At the r2SCAN ΔSCF on r2SCAN+rVV10 geometries level, a C atom (in a molecule with no bond to the surface; bonded to 2 O and C) of intact adsorbed CF3COOH on (101) face of alpha-cristobalite SiO2 with 2.4 O-bound trimethylsilyl groups and 2.4 OH groups per square nanometre (θ = 0.61 nm⁻²) (remark: not checked against measurements; one of several forms of this termination; at best metastable, as a reacted form is lower; less sure, as electrons probably drifted into a level that the hole pulls down) shows a C 1s core-level shift with respect to C bound to 2 O and another C in gaseous CF3COOH of -1.51 eV and a core-hole screening contribution to the C 1s binding energy shift with respect to C bound to 2 O and another C in gaseous CF3COOH of -1.26 eV.
According to r2SCAN ΔSCF on r2SCAN+rVV10 geometries, a C atom (bonded to 3 H and Si; one of 3 alike) of intact adsorbed SiMe3(NMe2) on bare monoclinic HfO2(001) (coverage 0.95 per nm²) (remark: not checked against measurements; the surface is metastable, as it has a lower form; a bond of the surface opens) has a C 1s BE shift referenced to C attached to 3 H and one Si in TMSDMA vapor of 0.01 eV, an initial-state component of the C 1s chemical shift with respect to C with one Si and 3 H neighbours in N,N-dimethyltrimethylsilylamine vapour of 1.18 eV and a C 1s binding energy shift due to final-state screening (reference: carbon attached to 3 H and one Si in an isolated SiMe3(NMe2) molecule) of -1.17 eV.